{"formula": "zircon-type ZrSiO4", "case": "F dopant on an O site paired with the H interstitial, charge 0, C1 symmetry, local vibrational mode: the highest of 4, mainly a stretch of Si-H", "xc": "HSE06 at r2SCAN's lattice", "harmonic wavenumber ν̃ [1/cm]": 2378}
{"formula": "oxidative attack of H2O2 on the Ge–Si bond of the GeH2(SiH3)–SiH3 cluster model of SiGe in water", "case": "extra explicit H2O: 6, etchant: 1 mol/L, reaction type: multistep oxidation", "xc": "ωB97M-V/C-PCM//B3LYP-D4", "remark": "this method missed its lab check; the change with temperature is unreliable; a lower path may exist; ωB97M-V's barriers for Ge and SiGe are far above those from measured etch rates", "log10 of the per-bond transition state theory rate in s⁻¹ at 80 °C in 1 M etchant": -9.1}
{"formula": "Si (elemental silicon)", "sg": "Fd-3m", "case": "Na_i at the interstitial-type Frank partial, Burgers vector 1/3⟨111⟩, line along ⟨110⟩, fault plane (111), core structure: 5/7 ring, with every atom fourfold, one defect per 15.4 Å of line", "xc": "DFT-r2SCAN", "remark": "this method missed its lab check", "segregation energy to the dislocation with EF at VBM + 0.16 eV, sign chosen so that positive means attraction [eV]": 1.10, "segregation energy to the dislocation with EF at VBM + 0.42 eV, sign chosen so that positive means attraction [eV]": 1.10}
{"formula": "first reaction intermediate as H3O⁺ in aqueous solution hydrolyses the Si-N bond of SiF3-N(SiH3)2 (a Si₃N₄ cluster model)", "case": "4 further explicit waters, etchant at 1 mol/L, associative path; at this point: adduct", "xc": "ωB97M-V/SMD//B3LYP-D4", "Si-N Wiberg bond order (bond to the leaving group)": 0.75, "IAO partial charge of the central Si [e]": 1.98, "q_IAO(leaving N) [e]": -1.33, "Wiberg bond index of the newly formed Si–O bond": 0.53}
{"formula": "amorphous multicomponent oxide with In, Ga and Zn cations in a mole ratio of 3:2:1", "case": "H atom (of a hydroxyl; nearest O at 0.976 and 1.80 Å; its O has In at 2.12 Å (which has 6 O), In at 2.26 Å (6 O)) at interstitial H (charge +1; as a hydroxyl; nearest metals Ga at 2.5 Å, In at 2.6 Å, In at 2.7 Å, In at 2.8 Å and In at 2.8 Å)", "xc": "HSE06 on r2SCAN geometries", "remark": "such values missed their lab check, which had only other elements; a learned potential made the glass", "²H QCC (C_Q) [MHz]": 0.255, "asymmetry ηQ of the quadrupole coupling tensor": 0.01}
{"formula": "wurtzite gallium mononitride", "case": "Sc dopant on a Ga site paired with interstitial N, charge 0, C1 but nearly Cs symmetry, local vibrational mode: the highest of 3, mainly a stretch of N-N", "xc": "DFT-r2SCAN", "proportion of the vibrational mode's kinetic energy localised on the nitrogen of the defect": 0.59, "normalised kinetic energy distribution (KED) weight in the mode for a neighbouring N atom 1.34 Å away from the defect's N": 0.40, "inclination to the c axis of the motion of the nitrogen atom in the defect [°]": 88}
{"formula": "ZnInGaO4 (IGZO)", "sg": "R3m", "case": "Rh dopant on an In site, modeled as ordered, uncharged defects at 1E20/cm³", "xc": "r2SCAN + T-matrix and Boltzmann transport", "remark": "this method missed its lab check; the real, disordered material conducts heat much less well", "mean phonon scattering rate at 0.5 THz due solely to defect-induced IFC changes [ns⁻¹]": 0.0035, "mean phonon scattering rate at 1 THz due solely to defect-induced IFC changes [ns⁻¹]": 0.054, "mean phonon scattering rate at 1.5 THz due solely to defect-induced IFC changes [ns⁻¹]": 0.29, "mean phonon scattering rate at 2 THz due solely to defect-induced IFC changes [ns⁻¹]": 0.97, "mean phonon scattering rate at 3 THz due solely to defect-induced IFC changes [ns⁻¹]": 29, "mean phonon scattering rate at 4 THz due solely to defect-induced IFC changes [ns⁻¹]": 29}
{"formula": "amorphous Si2N2O with surface concentrations [NH2] = 1.7 nm⁻², [OH] = 3.4 nm⁻² and [NH] = 3.4 nm⁻²", "case": "etch step (*N)(*O)2SiF + HF(g) + HF(g) → (*N)(*O)SiF2 + *OH + HF(g) (HF breaking the Si-O back bond, with a second HF as the proton's relay), at the Si initially bonded to F (1.59 Å), O (1.62 Å), O (1.62 Å) and N (1.70 Å), breaking its 1.62 Å bond, 1.18 nm² cell", "xc": "transition-state theory on rev-vdW-DF2//r2SCAN+rVV10", "remark": "r2SCAN+rVV10 missed its lab check on barriers; its edge-sharing tetrahedra may be unusually reactive; one patch of a glass that a learned potential made; one site of one small amorphous model; the surface is metastable, as it has a lower form", "log₁₀ of the surface reaction rate constant k (s⁻¹) from the adsorbed state at 25 °C": -8.1, "log₁₀ of the surface reaction rate constant k (s⁻¹) from the adsorbed state at 250 °C": 0.5, "log₁₀ of the surface reaction rate constant k (s⁻¹) from the adsorbed state at 600 °C": 5.1}
{"formula": "ScAl", "sg": "Pm-3m", "case": "migration of the B interstitial, B2H6/H2 atmosphere at 1 bar per gas, treated as a dilute solid solution with no compound precipitation", "xc": "RPBE + harmonic transition-state theory on rescaled r2SCAN geometries and vibrations", "remark": "not checked against measurements; the whole cell distorts at a saddle, so it may depend much on the cell's size; beyond the dilute limit, so only a formal value", "log₁₀ of the permeability Φ (atoms m⁻¹ s⁻¹) at 400 °C": 16.2, "log₁₀ of the permeability Φ (atoms m⁻¹ s⁻¹) at 800 °C": 20.6}
{"formula": "zinc-blende gallium monoarsenide", "sg": "F-43m", "case": "Ga-on-As antisite paired with an As vacancy defect, charge 0, spin 1/2, about C1 symmetry, nucleus: As with 4 Ga at 2.45 to 2.50 Å, 4.12 Å from the atom with the most spin", "xc": "DFT-HSE06", "remark": "the isotropic part lacks core polarization; in a test radical the isotropic part was over 25% off the all-electron value", "⁷⁵As isotropic hyperfine coupling constant a_iso [MHz]": 65.7, "axial hyperfine interaction parameter b for ⁷⁵As (where A∥ = a + 2b) [MHz]": 22.6}
{"formula": "N on O's site in amorphous Ga-Zn oxide (Ga:Zn = 1:2)", "xc": "HISS", "remark": "a learned potential made the glass; not checked against measurements, and a related check on crystals missed; a single hole may be bound too weakly", "site-to-site variation (standard deviation) of the +1/0 defect level [eV]": 0.42, "site-to-site variation (standard deviation) of the 0/-1 defect level [eV]": 0.40, "standard deviation of ε(+1/0) − E_VBM across sites [eV]": 0.43, "standard deviation of ε(0/-1) − E_VBM across sites [eV]": 0.43}
{"formula": "HfO2 (polar orthorhombic Pca2₁) doped with In on 6.25% of the cation sublattice and charge-balanced by vacancies on 1.56% of O sites", "case": "-2% biaxial strain relative to the polar phase's (001) plane, lowest-energy orientation for this phase, one Hf30In2O63 SQS cell", "xc": "r2SCAN+rVV10", "effective coordination number of In": 6.1, "mean bond length at In sites [Å]": 2.175, "effective coordination number of Hf": 6.7, "mean bond length at Hf sites [Å]": 2.127, "effective coordination number of O": 3.4, "mean bond length at O sites [Å]": 2.128}
{"formula": "Mo(C6H6)2 adsorbed on the Mo(321) surface precovered with 6.6 × 10^14 CO/cm²", "case": "1.67 nm² surface supercell", "xc": "rev-vdW-DF2", "remark": "a bond is so stretched that an adsorbate may be little more than its pieces", "shortest bond between an Mo atom of the adsorbate and an Mo atom of the surface [Å]": 2.53, "minimum bond length from adsorbed-species carbon to surface molybdenum [Å]": 2.17, "longest intra-adsorbate C-C bond length [Å]": 1.52, "length of the longest Mo-C bond within the adsorbed species [Å]": 2.52}
{"formula": "an O vacancy with added 2 H near the interface of monoclinic HfO2(001) on amorphous SiO2", "case": "5.9 Å into the monoclinic HfO2 from interface 1", "xc": "DFT-HSE06", "remark": "one site in one model; its depth differs with its charge; this method missed its lab check", "one third of the trace of the 177Hf hyperfine tensor A, atom with the most spin, charge state -1 [MHz]": -51.0}
{"formula": "3C-SiC", "sg": "F-43m", "case": "Mn on Si's site, 3C polytype, charge -2, spin 5/2, about Td symmetry", "xc": "PBEsol on HSE06 geometries", "N↑ − N↓ summed over all C atoms [electrons]": 0.59, "N↑ − N↓ summed over all Mn atoms [electrons]": 3.45, "N↑ − N↓ summed over all Si atoms [electrons]": 0.96}
{"formula": "ordered AlSb0.125As0.875", "sg": "F-43m", "case": "O interstitial, alloy with ordered site occupancies", "xc": "DFT-HSE06", "remark": "this charge state isn't settled", "r_min(O–Al), charge state q = +2 [Å]": 1.83}
{"formula": "(010) 180° domain wall in orthorhombic Pca21 Zr0.875Ce0.125O2", "case": "same tetragonal pattern on both sides, polar layers in registry, one random alloy configuration, 216-site supercell", "xc": "r2SCAN+rVV10", "remark": "not checked against measurements; the walls aren't all flat", "σDW [mJ/m²]": 183}
{"formula": "Ta2AlC", "sg": "P6_3/mmc", "case": "Pd diffusing by the vacancy mechanism, on the Al sublattice, in a pair with one Al vacancy", "xc": "RPBE on r2SCAN geometries", "remark": "the same calculation in r2SCAN missed its lab check", "extrinsic diffusion activation energy (fixed vacancy concentration) [eV]": 0.82}
{"formula": "SiGe oxide etching by aqueous HF plus H3O⁺ (cluster Ge(OH)F2-OSiH3, Ge-O bond broken)", "case": "associative route in 1 M pre-associated etchant with 3 extra explicit solvent waters", "xc": "LC-ωPBE-D3(BJ)/SMD//B3LYP-D4", "remark": "this method missed its lab check", "Δ‡G at 25 °C (greatest increase from the reactants or any preceding local minimum) [kJ/mol]": 41.8, "log10 of the Eyring rate constant per bond (s⁻¹) at 25 °C and 1 M preassociated etchant": 5.5}
{"formula": "CoCp2 adsorbed on AlN(0001), with NH2 on three in four of the top Al atoms and NH3 on the rest", "case": "adsorbed as the whole molecule, 1.00 per square nanometre", "xc": "r2SCAN+rVV10", "remark": "the slab has an unscreened polarization field", "adsorbate net charge from Bader analysis [e]": -0.02, "vacuum-level change caused by the adsorbate [eV]": 0.26, "absolute Hirshfeld spin moment of the adsorbate [μB]": 1.00}
{"formula": "wurtzite-structure AlN containing 8.33 at.% magnesium and 8.33 at.% titanium relative to total cations", "case": "(0001) film, +2% biaxial strain, Al40Mg4Ti4N48 SQS cell, homogeneous polarization switching via the h-BN-like structure", "xc": "DFT (LDA)", "remark": "not checked against measurements", "polarization reversal barrier [meV per formula unit]": 148.1, "ΔE between final and initial polarization states, E_final − E_initial, with dopants kept on their original sites [meV per formula unit]": 5.1, "½ΔP on switching, c-axis component [μC/cm²]": 117.8}
{"formula": "alpha-aluminum(III) oxide", "sg": "R-3c", "case": "W interstitial, spin state with total moment 1 μB for defect charge -1 and 0 μB for defect charge -2", "xc": "HISS", "remark": "one charge is never the lowest (negative U); such barriers missed their lab check, and real ones can be far lower", "classical activation energy for electron capture at charge -1, from the CC diagram [eV]": 0.11, "Marcus barrier height for electron trapping at the defect with charge -1 [eV]": 0.10}
{"formula": "ZrO2(-111) (monoclinic), hydroxylated, 4.5 bridging OH·nm⁻²", "case": "ordered monolayer of the aminosilane C16H37NSi (O-H* + R-SiMe2(NMe2) → O-SiMe2R* + HNMe2, R = dodecyl), 2.25 molecules per square nanometre, with 1 in the computational cell", "xc": "rev-vdW-DF2", "remark": "this kind of calculation missed its lab check; such tilts were far too large; includes a rearrangement of the surface", "chain tilt angle from the surface normal [°]": 66}
{"formula": "ZrSi2 (zirconium disilicide)", "sg": "Cmcm", "case": "C49 structure with c < a < b, shearing of (010) planes toward [001], other stresses fully relaxed", "xc": "DFT-r2SCAN", "remark": "this method missed its lab check", "ideal shear strength (ISS) taken as the first peak in true stress [GPa]": 15.2, "normalized ideal shear strength τ_max/G": 0.138}